Calculated properties

| Formula | System | Functional | Remark | ¹⁷O QCC (C_Q) [MHz] |
|---|---|---|---|---|
| InGaZnO₄ in a low-density amorphous state at 5.24 g/cm³ | O atom (bonded to 2 Ga and 1 Zn at 1.88 to 1.98 Å), defect-free, melt-quenched sample 2 | LAK on r²SCAN geometries | such values missed their lab check; a learned potential made the glass | 4.93 |
| amorphous In-Ga-Zn oxide (In:Ga:Zn = 2:2:1) | O atom (bonded to 3 In and 1 Zn; 3.91 Å from the defect) at interstitial H (charge +1; as a hydroxyl; nearest metals Ga at 2.5 Å, Ga at 2.5 Å, In at 2.6 Å, Ga at 2.7 Å and In at 3.1 Å) | LAK on r²SCAN geometries | such values missed their lab check; a learned potential made the glass | -2.60 |
| a-InZnO (In:Zn = 5:1) | O atom (bonded to 2 In and 2 Zn at 1.98 to 2.30 Å), defect-free, melt-quenched sample 2 | LAK on r²SCAN geometries | such values missed their lab check; a learned potential made the glass | -2.26 |
| amorphous indium gallium zinc oxide with an atomic ratio of In:Ga:Zn = 1:1:4 | O atom (bonded to 1 Ga and 2 Zn at 1.86 to 1.98 Å), defect-free, melt-quenched sample 1 | LAK on r²SCAN geometries | such values missed their lab check; a learned potential made the glass | 4.94 |
| amorphous indium gallium zinc oxide with an atomic ratio of In:Ga:Zn = 3:1:2 | O atom (bonded to 1 In and 3 Zn at 1.96 to 2.14 Å), defect-free, melt-quenched sample 4 | LAK on r²SCAN geometries | such values missed their lab check; a learned potential made the glass | 3.18 |
| amorphous In-Ga-Zn oxide (In:Ga:Zn = 1:3:2) | O atom (bonded to 2 Ga and 2 Zn; 2.84 Å from the defect) at interstitial H (charge +1; as a hydroxyl; nearest metals Zn at 2.4 Å, In at 2.5 Å, In at 2.8 Å, Ga at 2.9 Å and Zn at 2.9 Å) | HSE06 on r²SCAN geometries | such values missed their lab check; a learned potential made the glass; the sign means little, as η is near 1 | 2.41 |
| a-GaZnO (Ga:Zn = 5:1) | O atom (bonded to 2 Ga and 1 Zn; 3.77 Å from the defect) at an O vacancy holding two H (charge +2; as one H on metal and a hydroxyl; the missing O was bonded to 3 Ga; nearest metals Ga at 1.8 Å, Ga at 1.9 Å, Ga at 2.2 Å, Ga at 3.4 Å and Ga at 3.7 Å) | LAK on r²SCAN geometries | such values missed their lab check; a learned potential made the glass | 5.32 |
| a-InZnO (In:Zn = 1:3) | O atom (bonded to 1 In and 3 Zn at 1.98 to 2.18 Å), defect-free, melt-quenched sample 1 | r²SCAN with semicore states | such values missed their lab check; a learned potential made the glass | 2.25 |
| amorphous indium gallium zinc oxide with an atomic ratio of In:Ga:Zn = 5:1:6 | O atom (bonded to 3 In and 1 Zn; 2.64 Å from the defect) at interstitial H (charge -1; as H on metal; nearest metals In at 1.9 Å, Zn at 1.9 Å, Zn at 2.4 Å, In at 2.5 Å and Ga at 3.2 Å) | HSE06 on r²SCAN geometries | such values missed their lab check; a learned potential made the glass; usually not the lowest form at this charge; the sign means little, as η is near 1 | -2.59 |
| a-InGaO (In:Ga = 1:2) | O atom (bonded to 1 In and 2 Ga; 2.98 Å from the defect) at interstitial H (charge -1; as H on metal; nearest metals Ga at 1.5 Å, Ga at 2.2 Å, Ga at 2.8 Å, Ga at 3.1 Å and Ga at 3.7 Å) | HSE06 on r²SCAN geometries | such values missed their lab check; a learned potential made the glass; usually not the lowest form at this charge; includes a lasting rearrangement of the glass | 4.21 |
| amorphous indium gallium zinc oxide with an atomic ratio of In:Ga:Zn = 2:1:1 | O atom (bonded to 1 In, 1 Ga and 1 Zn; 3.54 Å from the defect) at an O vacancy (charge 0; the missing O was bonded to 3 In and 1 Zn; nearest metals Zn at 1.7 Å, In at 1.8 Å, In at 2.2 Å, In at 2.6 Å and Zn at 3.5 Å) | HSE06 on r²SCAN geometries | such values missed their lab check; a learned potential made the glass | 5.64 |
| amorphous Ga2O3 | O atom (bonded to 3 Ga at 1.85 to 1.90 Å), defect-free, quenched sample 4 | r²SCAN with semicore states | such values missed their lab check; a learned potential made the glass | 6.07 |